Calculated properties

| crystal | case | method | remark | shortest bond from adsorbate Si to surface Ta [Å] |
|---|---|---|---|---|
| SiH2(NHtBu)2 adsorbed on bare Ta(110) | coverage 0.81 per nm², intact | rev-vdW-DF2 | at best metastable, as a reacted form is lower in r2SCAN+rVV10 | 2.59 |